Crystal, Space group, System, Method, Remark, Result
InTl4Br5, "I4/m, No. 87", "(100) face, 15.5 Å slab", HSE12s+SOC, -, ionization potential 5.6 eV
NiPt6Co2, "Fmmm, No. 69", -, MACE-MPA-0 (machine-learned potential), -, formation energy -0.1 eV per atom
Au6La, "C2/c, No. 15", "neutral Au-site vacancy (site 1 of 3), supercell of 28 atoms, under gold-rich conditions", MACE-MPA-0 (machine-learned potential), -, formation energy 0.6 eV
CrCu2S4, "P-42m, No. 111", "isolated sheet, 2L", HISS, -, computed band gap 1.5 eV
TiTaIr2, P4/mmm, "Nb substituting for Ta, 1 in 8", r2SCAN+D3(BJ), -, density of states within about 0.4 eV of the Fermi level 0.504 states/eV per atom
Bi2MgTe4, -, "Zr substitutional on Bi in a sheet, 1-in-8 replacement", DFT (r2SCAN), -, substitution energy -1.3 eV
NiCsI3, "P63/mmc, No. 194", "(10-10) face, 6.8 Å slab", HSEsol, not the ground state, ionization potential 5.5 eV
V3TiC2AsP, "Cm, No. 8", -, DFT (r2SCAN), -, mean distance from P to its 6 nearest neighbours 2.472 Å; mean distance from As to its 6 nearest neighbours 2.512 Å
VZr6Sb2, "P31m, No. 157", "In substitutional on Sb, 1-in-6 replacement", DFT (LDA), doubtful: it includes the strain energy of another functional's geometry, substitution energy 1.4 eV
Al2CuPd2Y3Mg, "Amm2, No. 38", "(010) face, 18.5 Å slab", DFT (r2SCAN), -, work function 2.9 eV
Ir4PdTi11, "Immm, No. 71", near pair, DFT (r2SCAN), -, density of states within about 0.4 eV of the Fermi level 1.152 states/eV per atom; interaction energy of the pair (negative for attraction) 0.868 eV
ordered Cs0.75K0.25Au, "Im-3m, No. 229", -, DFT (r2SCAN), -, hole mass (harmonic mean over directions) 0.196 m_e; energy of mixing from CsAu and KAu in the Pm-3m structure 19.85 meV/atom
Cu5Ag, "Cmmm, No. 65", "(010) face, 21.9 Å slab", DFT (r2SCAN), -, surface energy 1.8 J/m²
Pd7B3, "P63mc, No. 186", "neutral Pd-site vacancy (site 3 of 3), supercell of 40 atoms, under palladium-rich conditions", hybrid DFT (HSE06), doubtful: it includes the strain energy of another functional's geometry, formation energy 1.7 eV
Sn4AuCo, "P4/mmm, No. 123", -, DFT (r2SCAN), -, computed band gap 0.0 eV
RuHf2Si2, "P4/mbm, No. 127", "(100) face, 9.4 Å slab", DFT (r2SCAN), -, work function 4.2 eV